Calculated properties

| compound | symmetry | method | remark | mixing enthalpy with respect to R-3m NaLaSe2 and R-3m NaLaS2 [meV atom⁻¹] |
|---|---|---|---|---|
| ordered NaLaSe0.5S1.5 | Cm | r²SCAN0 | doubtful: it includes the strain energy of another functional's geometry | 3.314 |